The reaction Si-H* + Ta(NMe2)5 → Si-NMe2* + TaH(NMe2)4 (ligand's swap with surface hydrogen) on hydrogen-passivated Si(100)-2×1 surface with one H bonded to each dimer Si atom (1.18 nm² cell) was studied in r²SCAN+rVV10, where its TS bond length of the new Si-N bond equals 2.41 angstrom, its TS bond length of the new Ta-H bond equals 2.84 angstrom, its saddle-point distance R(Si···H) of the bond broken in the reaction equals 1.52 angstrom and its saddle-point distance R(Ta···N) of the bond broken in the reaction equals 2.16 angstrom.